Compound, System, Functional, Remark, "Spin-only total magnetic moment of the supercell, charge state 0 [μB]", Shortest Si-Si distance across the vacancy in charge state 0 [Å]
oxygen vacancy near the interface between nitrided SiO2 and the polar faces of 4H-SiC, "in amorphous SiO2, 5.4 Å from interface 2 (nitrided SiO2 on C-face 4H-SiC(000-1)), site bonded to 2 Si", DFT-HSE06, one site in one model, 0.00, 2.56